Simulation summary

formula & space group & theory & remark & min. optical phonon freq. at Γ (imag. as negative) [cm-1] \\
\hline
PtAlNi & P3m1, No. 156 & SevenNet-0 (machine-learned potential) & - & 35.15 \\
Pt$_3$PdGe$_4$ & Pm, No. 6 & PET-OMat-S (machine-learned potential) & - & 44.09 \\
Y$_6$IrSe$_{12}$ & R-3, No. 148 & MACE-MPA-0 (machine-learned potential) & - & 46.25 \\
LaNbS4 & I41/a & DFT (PBEsol) & - & 40.60 \\
Ba6Mo2N6O & R-3 & DFT (PBEsol) & - & 53.87 \\
CsRbOsCl$_4$Br$_2$ & I-4m2, No. 119 & r2SCAN meta-GGA & doubtful: the run may have ended in a false, metastable or unconverged electronic or spin state & -146.1 \\
trigonal tellurium & P3$_1$21, No. 152 & PET-MAD-S 1.6 (machine-learned potential) & doubtful: it relaxed to a cell whose proportions differ from the given one's by over 8% & 83.61 \\
BeCu$_2$PbTe$_4$ & I-4, No. 82 & PET-MAD-S 1.6 (machine-learned potential) & - & 52.19 \\
In$_2$GaB$_2$N$_5$ & R3m, No. 160 & PET-OMat-S (machine-learned potential) & - & -41.46 \\
Ba$_2$Mg$_2$PBiO & Cm, No. 8 & SevenNet-0 (machine-learned potential) & - & 35.59 \\
Cs$_2$MnF$_2$Cl$_4$ & I4/mmm, No. 139 & MACE-MPA-0 (machine-learned potential) & - & -38.33 \\
LuCuO$_3$ & Pm-3m, No. 221 & SevenNet-0 (machine-learned potential) & - & -190.4 \\